Simulation summary

According to r2SCAN meta-GGA, Cs2Al2P2S in C2/m (+2% biaxial strain in the (001) plane) (remark: without LO-TO splitting) has a highest phonon wavenumber at q = 0 (without LO–TO splitting) of 419 cm^-1.
According to optPBE-vdW, InSn in P4/mmm (+2% uniaxial strain along [100]) (remark: doubtful: the k-mesh, or the interpolation on it, may be too coarse; without LO-TO splitting) has a highest phonon wavenumber at q = 0 (without LO–TO splitting) of 81 cm^-1.
At the r²SCAN+D3(BJ) level, As1 Si1 in R-3m, #166 shows a volumetric mass density of 3.784 g cm⁻³, a nearest-neighbor distance averaged over all atoms of 2.345 angstrom and a mean nearest-neighbour (NN) distance of silicon for a coordination number of 4 of 2.358 angstrom. When As1 Si1 (C2/m) is measured, the density is 3.76 g/cm³.
At the AFQMC level, Al1 As2 B2 Sb1 in P3m1, #156 shows a cohesive energy Ec of 4.048 eV/atom.
At the HSE06 hybrid DFT level, Fe1 Rh2 Zr3 in P4/mmm, #123 shows a calculated band gap of 0.00 eV.
At the r²SCAN+rVV10 level, Al5P3BiSb in R3m (+5.4% shear strain between [1-100] and [0001]) shows a mean density of states in a window of roughly ±0.2 eV centred on EF of 0.056 states/eV per atom.
According to SCAN, Al1 Cu1 Se1 Te1 in I212121, #24 (remark: doubtful: it includes the strain energy of another functional's geometry) has an enthalpy of formation of -0.53 eV/atom.
At the HSE06 hybrid DFT level, Al1 Ge1 P1 in P3m1, #156 (on the lattice of AlSiP) shows a calculated lowest direct bandgap of 2.010 eV.
At the WC level, B4 Nb3 in Immm, #71 shows a mean density of states in a window of roughly ±0.2 eV centred on EF of 0.291 states/eV per atom.
At the LDA+SOC level, Cr1 V3 in P4/mmm, #123 shows a mean density of states in a window of roughly ±0.2 eV centred on EF of 1.451 states/eV per atom and a Fermi-surface average of vF of 3.633 10⁵ m/s.
According to DFT (PBEsol), Al2 Mg1 S1 Se3 in Cm, #8 has a Hill-averaged shear modulus GH of 19.79 GPa, a VRH-averaged elastic modulus E of 51.43 GPa, a maximum phonon frequency at Γ (simulation cell) of 436.1 cm^-1, an enthalpy of mixing ΔH_mix from the P-42m end members MgAl2Se4 and MgAl2S4 of 3.758 meV atom⁻¹, a VRH Poisson's ratio of 0.299 and a polycrystalline longitudinal elastic wave velocity vl of 4.484 km s⁻¹.
According to DFT (PBEsol), N2 Se1 Zr2 in P-3m1, #164 has a mean atomic volume of 15.0 Å3/atom.
At the HSE06 hybrid DFT level, Al2 Co1 in Fm-3m, #225 (on the lattice of PtAl2) shows a calculated band gap of 0.00 eV.
At the HSE06 hybrid DFT level, W2RuNi in Pmm2 (+2% uniaxial strain along [001], other dimensions held) shows a calculated band gap of 0.00 eV.
At the DFT (PBEsol) level, As1 Bi1 Ga1 In1 in P3m1, #156 shows an incompressibility of 47 GPa.
According to OFR2, HfNbO4 in I41md has a mean density of states in a window of roughly ±0.4 eV centred on EF of 0.516 states/eV per atom.